Simulation summary

When neutral V<sub>Ti</sub> (site 1 of 2) in Ti<sub>4</sub>NbN<sub>5</sub> (C2/m, no. 12) (vs. pure elements, 30 atoms/cell) is calculated with PET-MAD-S 1.6 (machine-learned potential), the energy of formation is 2.85 eV.

We ran rev-vdW-DF2 on neutral W<sub>Te</sub> (next to 3 Mo) in ordered W<sub>0.5</sub>Mo<sub>0.5</sub>SeTe (P3m1, no. 156) (vs. pure elements, 24 atoms/cell) and found that its energy of formation is 4.75 eV.

When neutral N<sub>i</sub> in TiTaC<sub>2</sub> (R-3m, no. 166) (vs. pure elements, 28 atoms/cell) is calculated with PBEsol, the energy of formation is 3.54 eV.

When neutral V<sub>S</sub> (site 3 of 6) in ordered W<sub>0.25</sub>Mo<sub>0.75</sub>S<sub>1.5</sub>Se<sub>0.5</sub> (Cm, no. 8) (vs. pure elements, 24 atoms/cell) is calculated with optB86b-vdW (remark: doubtful: it includes the strain energy of another functional's geometry), the energy of formation is 3.24 eV.

When neutral V<sub>C</sub> (site 3 of 3) in Hf<sub>8</sub>C<sub>5</sub> (R-3m, no. 166) (C-rich environment, 26 atoms per supercell) is calculated with PBE, the energy of formation is 2.19 eV.

We ran MACE-MPA-0 (machine-learned potential) on neutral S<sub>i</sub> in InGaS<sub>3</sub> (R3c, no. 161) (vs. pure elements, 30 atoms/cell) and found that its energy of formation is 1.00 eV.

When neutral Vac<sub>O</sub> (2-fold site) in magnesium metavanadate (C2/m, no. 12) (vs. pure elements, 27 atoms/cell) is calculated with r2SCAN, the energy of formation is 4.39 eV.

When neutral V<sub>Os</sub> in skutterudite LaOs<sub>4</sub>As<sub>12</sub> (vs. pure elements, 34 atoms/cell) is calculated with optB88-vdW (remark: doubtful: it includes the strain energy of another functional's geometry), the energy of formation is 1.94 eV.